DFT results

Compound	Space group	Case	Theory	Remark	Result
MgZnSe2	P-4m2, #115	Rh substitutional on Zn, an ordered alloy	DD-RSH-CAM	less sure for a partly filled d or f shell; a charge may not be stable	(+/2+) thermodynamic transition level above the valence band edge 0.07 eV; (+/2+) thermodynamic transition level below the conduction band edge 3.68 eV
InAlP2 (P-4m2) with Be on 12.5% of the In sites (1.4×10²¹ cm⁻³)	-	ordered alloy, periodic array of neutral dopants, at the undoped r2SCAN lattice, no spin-orbit coupling	LAK on r2SCAN geometries	not checked against measurements	number of free holes per dopant atom 1
monoclinic HfO2	P21/c, #14	Zr-Mg pair (Zr_Hf–Mg_Hf), charge -1, spin 1/2, about C1 symmetry, nucleus: O with 1 Zr at 1.97 Å, 1 Mg at 2.02 Å and 1 Hf at 2.07 Å, 2.77 Å from the atom with the most spin	DFT-HSE06	this charge is never the stable one	isotropic ¹⁷O hyperfine constant A_iso -4.91 MHz; electron–nuclear dipolar coupling constant T for ¹⁷O (A∥ = A_iso + 2T) -3.73 MHz; electric quadrupole interaction constant eQV_zz/h of O-17 0.79 MHz; EFG asymmetry parameter η 0.80; spin density integrated over the atom's Voronoi cell 0.020 electrons; N_s↑ − N_s↓ in the atom's PAW sphere 0.001 electrons
interstitial H atom near the interface of a GeO2 layer on Ge(110)	-	0.9 Å into the amorphous GeO2 from interface 2, bonded to 1 O at charge +1, bonded to 1 O at charge -1	DFT-HSE06	one site in one model; includes a wider rearrangement of the stack; the H stays a proton, with its electrons on the stack's own atoms; this method missed its lab check	ε(+1/-1) − E_VBM, Ge 0.58 eV; trap depth below the Ge conduction band, +1/-1 transition 0.09 eV; (+1/-1) charge transition level above the VBM of amorphous GeO2 3.97 eV; E_CBM(a-GeO2) − ε(+1/-1) 1.22 eV
NbB2	P6/mmm, #191	migration of the Ir interstitial	RPBE on r2SCAN geometries	not checked against measurements	activation energy for migration within the (001) plane 4.20 eV; upper limit on the migration energy for diffusion in all three dimensions 4.44 eV; solution energy at the highest saddle point, relative to bulk Ir 10.40 eV; energy of the true interstitial relative to the lowest-energy configuration, in which it occupies a host site 4.07 eV; diffusion barrier between interstitial sites, excluding paths that rest on a host atom's site 0.19 eV
cubic Y2O3	-	Sb substitutional on Y, on the Y site with 6 O neighbours at a mean 2.28 Å, net spin 1 μB at charge +1 and 0 μB at charge 0	DFT-HSE06	one charge is never the lowest (negative U)	ΔQ in the one-dimensional configuration coordinate diagram (+1/0) 2.88 amu^½ Å; largest atomic displacement between the +1 and 0 charge states 0.34 angstrom
α-Ga2O3	R-3c	Fe on Ga's site, charge +2, 3 unpaired electrons, no free-carrier scattering, 1e20 defects/cm³, averaged over directions	HSE06 (partly with r2SCAN force constants) + T-matrix and Boltzmann transport	the same calculation in r2SCAN missed its lab check on dopants that give free carriers; leaves out scattering by the defect's spin or reorientation	phonon thermal conductivity at 300 K with the defect's mass mismatch but unchanged force constants 14.6 W/m·K
AlH3 adsorbed on the Al/Ru-terminated RuAl(110) surface	-	-	rev-vdW-DF2	-	d_min(Al–Ru), adsorbate Al to surface Ru 2.46 angstrom; nearest-neighbor distance from adsorbate Al to surface Al 2.92 angstrom; d_min(H–Ru), adsorbate H to surface Ru 1.66 angstrom; longest Al–H bond in the adsorbed species 2.00 angstrom
rhombohedral LaAlO3	R-3c, #167	Mg-F pair (Mg_Al–F_O), charge 0, atom: Mg with 5 O at 1.95 to 1.99 Å and 1 F at 2.02 Å, part of the defect	r2SCAN ΔSCF	such values missed their lab check, which had only other elements; the frozen core may make Mg's shifts 10 to 20% too large	ΔE_B(Mg 2p) relative to Mg_Al (q = -1) 0.47 eV; initial-state Mg 2p binding-energy shift with respect to the Mg_Al defect with charge -1 0.43 eV; final-state screening term in ΔE_B(Mg 2p) relative to Mg_Al(q = -1) 0.04 eV
bare Ni(111) surface	-	Cl atom (in ClMoO2; bonded to Mo) of reacted MoO2Cl2 (split into ClMoO2 (on Ni) and Cl (on Ni)), coverage 1.20 per nm²	r2SCAN ΔSCF on r2SCAN+rVV10 geometries	not checked against measurements; other products may be lower	Cl 2p3/2 BE shift (after adding the work function of the surface without adsorbates, reference: Cl attached to Mo in MoO2Cl2 vapor) -3.13 eV; Cl 2p3/2 BE shift, initial-state part (adsorbate-free surface WF added, reference: Cl bonded to Mo in gas-phase MoO2Cl2) -0.69 eV; electronic relaxation part of the work-function-corrected chlorine 2p3/2 XPS shift vs. Cl attached to Mo in MoO2Cl2 vapour (Φ of the adsorbate-free surface added) -2.44 eV
aqueous oxidation of the Ge-Ge bond of Ge(OH)2-Ge on an edge of a ten-atom cage cut from germanium and capped with H, as on a (100) face (a cluster model of germanium) by H2O2	-	3 further explicit waters, etchant at 1 mol/L, one-step oxidation	LC-ωPBE-D3(BJ)/SMD//B3LYP-D4	this method missed its lab check	Gibbs energy change ΔG for forming the prereaction complex from the separated reactants at 25 °C 10.7 kJ mol⁻¹; Gibbs energy of the transition state relative to the separated reactants (2 Ge-O bonds form, Ge-Ge breaks and O-O breaks, 25 °C) 150.1 kJ mol⁻¹; Gibbs free energy of the product complex relative to the separated reactants at 25 °C -353.8 kJ mol⁻¹
amorphous In-Ga mixed oxide with a molar In-to-Ga ratio of 1:2	-	O atom (bonded to 2 In and 1 Ga at 1.82 to 2.17 Å), defect-free, quenched sample 5	LAK on r2SCAN geometries	such values missed their lab check; a learned potential made the glass	NQCC C_Q for ¹⁷O 5.09 MHz
BiSbTe3	P2/m, #10	Sn substitutional on Te, an ordered alloy, on the 2n site with 1 Sb + 2 Bi neighbours at a mean 3.04 Å	DD-RSH-CAM	an unsure finite-size correction; spin-orbit coupling matters here, and is left out; a charge may not be stable; this method missed its lab check	(0/2+) thermodynamic transition level above the valence band edge 0.04 eV; (0/2+) thermodynamic transition level below the conduction band edge 0.43 eV
RhAl	Pm-3m, #221	vacancy-assisted In migration, on Rh's site, paired with a vacancy of Rh	RPBE on r2SCAN geometries	not checked against measurements; an upper bound; activation energies built on it missed their lab check	migration energy for three-dimensional diffusion 3.06 eV; energy of the highest solute–vacancy exchange transition state above the lowest-energy solute–vacancy pair 0.92 eV
bare CoO(100)	-	top Co atom (originally bonded to 5 O) carrying 2 Cl and 1 NH3 (the surface has 2 H on its O atoms), 1.42 nm² cell	r2SCAN+rVV10	-	Bader charge q of the cobalt atom 1.14 e; Σq_Bader over the ligands -1.25 e; outward displacement of the Co atom 1.77 angstrom; minimum bond length of the Co atom to the surface 1.88 angstrom; residual coordination number of the Co atom to the surface 1
MoOCl4* → MoOCl3* + Cl* on Mo(321) precovered with 7.2 CH3/nm²	-	1.11 nm² cell	r2SCAN+rVV10//rev-vdW-DF2	the same calculation in rev-vdW-DF2 missed its lab check on clean surfaces' barriers; the saddle has no imaginary mode on a rigid slab; the layer rearranges into a higher form than its reference, and a lower one may exist; the search may have missed a lower arrangement of the layer	TS energy shift, covered minus clean surface, gas-referenced 4.03 eV
reaction Hf(CpH)(NH2)Cl* → Hf(CpH)Cl* + NH2* on Hf/N-terminated HfN(100)	-	-	harmonic transition-state theory on optB88-vdW//rev-vdW-DF2	the same calculation in rev-vdW-DF2 missed its lab check on barriers	log10 of the forward rate constant in s⁻¹ at 200 °C 0.8; log10 of the forward rate constant in s⁻¹ at 300 °C 2.9; log10 of the forward rate constant in s⁻¹ at 400 °C 4.3; log10 of the reverse reaction rate per site in s⁻¹ at unit coverages and 300 °C 10.3
monoclinic ZrO2	P21/c, #14	vacancy-Nb pair (V_O–Nb_Zr), charge +2, spin 1/2, on the O site with 3 Zr at a mean 2.09 Å, about C1 symmetry, nucleus: Nb with 6 O at 1.93 to 2.24 Å, part of the defect and with the most spin	DD-PBE0 on HSE06 geometries	not checked against measurements	⁹³Nb NQCC 85.0 MHz
SiH2I2 adsorbate on the Si termination of NbSi2(10-12) with an existing N(CH3)2 adlayer (3.9 N(CH3)2 nm⁻²)	-	1.53 nm² cell	rev-vdW-DF2	an adsorbed state may be short-lived; it may split as it lands	d_I–Si of the adsorbed species 2.46 angstrom; d_Si–H of the adsorbed species 1.49 angstrom
(benzene)(1,3-cyclohexadiene)ruthenium adsorbed on bare W(110)	-	coverage 0.88 per nm², intact	rev-vdW-DF2	partly dissociated, with a bond stretched by over 18%	d_min(Ru_ads-W_surf) 2.38 angstrom
hexagonal La2O3	P-3m1	Hf on La's site next to interstitial H, charge -1, spin 1/2, about Cs symmetry, nucleus: La with 7 O at 2.33 to 2.76 Å, 4.07 Å from the atom with the most spin, mean of 2 alike	r2SCAN on HSE06 geometries	hardly checked against measurements for such a metal; a lower, rearranged state exists; the cell is far too small for this state; the orbital term is left out, and may be large; the isotropic part lacks core polarization	isotropic part of the ¹³⁹La hyperfine tensor 11.4 MHz; anisotropic HF constant b of ¹³⁹La (defined by A∥ = a + 2b) 0.28 MHz
a shorted capacitor of polar (Pca21) HfO2 (111) between Ru(0001) electrodes	-	6 cation planes thick, hcp Ru strained to fit the film, abrupt single-domain model, polarization counted from cubic fluorite, with 1/2 N added for each outermost cation at its top interface	PBEsol on r2SCAN+rVV10 geometries	not checked against measurements	difference in average electron barrier height of the two interfaces (polarization up minus down) -0.05 eV; ΔE (P_up state minus P_down state) -0.42 J m-2
amorphous In-Ga-Zn oxide (In:Ga:Zn = 2:1:3)	-	O atom (bonded to 2 In and 2 Zn; 3.61 Å from the defect) at an O vacancy holding two H (charge 0; as two H on metals; the missing O was bonded to 3 In and 1 Zn; nearest metals In at 2.0 Å, In at 2.1 Å, Zn at 2.5 Å, In at 2.6 Å and Zn at 3.2 Å)	HSE06 on r2SCAN geometries	such values missed their lab check; a learned potential made the glass	NQCC C_Q for ¹⁷O -1.71 MHz
WSi2	I4/mmm, #139	vacancy-assisted Re migration, on W's site, paired with a vacancy of W	PBEsol on r2SCAN geometries	not checked against measurements; a structure wasn't relaxed in its final electronic state; an upper bound; activation energies built on it missed their lab check	activation energy for migration within the (001) plane 6.95 eV; upper limit on the migration energy for diffusion in all three dimensions 9.72 eV; energy of the highest solute–vacancy exchange transition state above the lowest-energy solute–vacancy pair 6.59 eV
zinc-blende ZnS	F-43m	P on S's site	DD-RSH-CAM	a charge may not be stable; this method missed its lab check	maximum stable charge state, q_max 2 e
OH/H-terminated Ge(100)-(2×1), one OH and one H per dimer with the OH all on one side of the row, with 2.3 OH per nm² replaced by F	-	1.28 nm² cell	r2SCAN+rVV10	from a provisional projection	avg. ICOHP (Ge–Ge back bonds, intact), before modification, surface Ge binding 1 added F -5.08 eV; avg. ICOHP (Ge–Ge back bonds, intact), after modification, surface Ge bound to 1 added F -5.15 eV
unsupported (101) slab of rutile TiO2 (space group P42/mnm) containing 6 cation layers	-	2×1 cell, with 1 × (3 O replaced by 2 N) on each face per 50 Å² cell	r2SCAN+rVV10	not checked against measurements	surface stress f_xx (x along the 9.17 Å cell edge, tensile > 0) -3.84 N/m; surface stress perpendicular to the 9.17 Å cell edge (tensile positive) -0.80 N/m; abs. shear surface stress (along the 9.17 Å cell axis) 0.59 N/m
OH-terminated α-cristobalite SiO2(101) with 4.9 single Si-OH groups per nm²	-	band of the Si-O stretch of O bonded to Mg and Si (the higher in wavenumber of 2 such; one mode per cell) at the reacting site before the step Mg-O-H* + HfCl4 → Mg-O-HfCl3* + HCl (earlier: MgCp2 binds at O-H and loses Cp as CpH, then H2O replaces the grafted group's Cp with OH, releasing CpH), 1.6 nm² cell	r2SCAN+rVV10	not checked against measurements; other bonds also changed, which the equation doesn't show	integrated IR absorption intensity per cell, polarised along the surface normal 240 km/mol
an In dangling bond (backed by two P and one O) near the interface of Al2O3 on In-terminated InP(001)	-	0.4 Å into the InP from interface 2, the lower cation-terminated (001) face of InP against Al2O3, total charge 0, reaction: In• + HCl → In-Cl + H	r2SCAN+rVV10	one path at one site in one model; may include a change elsewhere in the stack; not checked against measurements	total-energy change from separated reactants to separated products 0.47 eV
amorphous 2:2:1 indium-gallium-zinc oxide	-	O atom (of a hydroxyl; neighbours Ga at 1.97 Å (which has 5 O), Ga at 1.99 Å (5 O), Zn at 2.37 Å (5 O); H at 0.990 Å; 0.99 Å from the defect) at interstitial H (charge +1; as a hydroxyl; nearest metals Ga at 2.3 Å, Ga at 2.5 Å, Ga at 2.5 Å, In at 2.6 Å and Zn at 3.0 Å), 1 eV broadening, energy scale calibrated to ZnO's measured peak	r2SCAN with a full core hole	such values missed their lab check; a learned potential made the glass	photon energy at which the O K-edge absorption cross section first reaches 0.25 Mb 534.23 eV; center of gravity of the O K-edge absorption from 528 to 548 eV 539.88 eV; O K-edge NEXAFS peak position (1st of 3) 536.6 eV; O K-edge NEXAFS peak energy (2nd peak out of 3) 538.1 eV; O K-edge photoabsorption peak location (no. 3 of 3) 546.5 eV
MoSi2N4/MoSi2N4 bilayer at 0° twist in AbBcBbA BcCaCcB registry	-	under a vertical pressure of 2 GPa, sites lettered from the bottom, anions in capitals	rev-vdW-DF2 with spin-orbit coupling	not checked against measurements	E_VBM(Γ) − E_vac (top side) -5.319 eV; VBM weight on layer 1 from the bottom 94 %; VBM weight on layer 2 from the bottom 6 %; conduction band minimum at K relative to the top vacuum level -3.818 eV; proportion of the conduction-band-edge state localised in layer 1 from the bottom 0.00 %; proportion of the conduction-band-edge state localised in layer 2 from the bottom 100 %
4H-SiC	P63mc, #186	Cd substitutional on Si, 4H polytype, hexagonal (h) Si site, charge +1, 3 unpaired electrons, no free-carrier scattering, 1e20 defects/cm³	r2SCAN + T-matrix and Boltzmann transport	this method missed its lab check on dopants that give free carriers; leaves out scattering by the defect's spin or reorientation	mean rate of pure mass-difference scattering of phonons by defects at 2 THz 0.82 ns⁻¹; mean rate of pure mass-difference scattering of phonons by defects at 3 THz 6.2 ns⁻¹; mean rate of pure mass-difference scattering of phonons by defects at 4 THz 40 ns⁻¹; mean rate of pure mass-difference scattering of phonons by defects at 6 THz 360 ns⁻¹; mean rate of pure mass-difference scattering of phonons by defects at 8 THz 83 ns⁻¹; mean rate of pure mass-difference scattering of phonons by defects at 12 THz 64 ns⁻¹